Computed values

dangling bond on a Si atom back-bonded to three Si, near the interface between SiO2 and Si-strained Si0.75Ge0.25(001), within Si0.75Ge0.25, 0.8 Å from interface no. 2 by TASK (remark: one site in one model; one charge is only metastable; the same calculation in HSE06 failed its lab check on Si and SiC) => (+1/0) charge transition level above the VBM of Si0.75Ge0.25 -0.58 eV